crystal  space group  case  theory  remark  result
SiSe2  I-42d  -  PET-MAD-S 1.6 (machine-learned potential)  -  isotropic average of the lattice thermal conductivity tensor at 300 K 6.564 W/mK; κ$_{lat}$ ⊥ c at 300 K 5.934 W/mK; c-axis phonon thermal conductivity κ$_{ph}$ at T = 300 K 7.825 W/mK; average κ$_L$ at 300 K (isotopically pure) 6.878 W/mK
trigonal Zr$_3$S$_2$Se$_4$  P-3m1  +2% equibiaxial strain in (0001)  rVV10  -  wavenumber of the lowest-lying optical phonon at the Brillouin zone centre (negative if imaginary) 20.66 cm-1
tetragonal Zn$_2$GeSiSb$_4$  I-42m  -  r2SCAN  metallic, and in good metals electrons carry most of the heat; the lattice part leaves out scattering by electrons, so may be too high  wavenumber of the lowest-lying optical phonon at the Brillouin zone centre (negative if imaginary) 56.07 cm-1; isotropic average of the lattice thermal conductivity tensor at 300 K 19.43 W/mK; κ$_{lat}$ ⊥ c at 300 K 20.55 W/mK; c-axis phonon thermal conductivity κ$_{ph}$ at T = 300 K 17.20 W/mK; average κ$_L$ at 300 K (isotopically pure) 20.11 W/mK
pyrite-type CdO$_2$  -  -  HSE06  -  calculated minimum direct band gap 3.200 eV
orthorhombic Cd$_4$SSe$_3$  Pmn2$_1$  -  optPBE-vdW  -  formation energy -0.64 eV per atom
Ge4S7O  P1  -  HSE06  -  calculated band gap 3.07 eV
rhombohedral Al$_2$B  R-3m  -  OFR2  -  volume per atom 12.6 Å³/atom
orthorhombic Ti$_2$TaMo$_3$  Cmmm  -  r2SCAN  -  longest center-to-vertex distance in the Ta coordination polyhedron 2.766 Å
monoclinic BaPd$_2$Sn  C2/m  -  PBEsol  -  mean density of states in a window of roughly ±0.4 eV centred on E$_F$ 0.581 states/eV per atom
MoWO6  Pma2  -  r2SCAN  -  volume per atom 14.1 Å³/atom
tetragonal NiAu$_3$  P4/mmm  -  revTPSS  -  formation energy 0.05 eV per atom
AgCu2AsTe4  I-42m  +1.6% biaxial strain in the (001) plane, other dimensions held  r2SCAN  -  average distance from each atom to its closest neighbor 2.622 Å; shortest Te–X distance (X in the first shell) 2.580 Å; longest center-to-vertex distance in the Te coordination polyhedron 2.808 Å
monoclinic MgSbSe$_2$I  C2/m  under uniaxial strain of +1.6% in the [100] direction, other dimensions fixed  r2SCAN  -  average distance from each atom to its closest neighbor 2.702 Å; shortest I–X distance (X in the first shell) 2.849 Å; longest center-to-vertex distance in the I coordination polyhedron 2.849 Å
monoclinic Cs$_2$NaRhI$_4$Br$_2$  C2/m  -  MACE-MPA-0+D3(BJ) (machine-learned potential)  -  G$_{Hill}$ 5.45 GPa; Hill Young's modulus E$_H$ 13.75 GPa; Poisson's ratio (Voigt–Reuss–Hill average) 0.262; longitudinal sound velocity v$_l$ (polycrystalline) 1.908 km/s; v$_t$ (polycrystal) 1.083 km/s; Debye temperature Θ$_D$ from the average sound velocity 106.8 K
monoclinic CaPb$_2$SnTe$_4$  P2/m  -  DD-r2SCANH  -  calculated band gap 0.93 eV
LuY3Ag2  P4/mmm  -  MACE-MPA-0 (machine-learned potential)  -  volume per atom 26.7 Å³/atom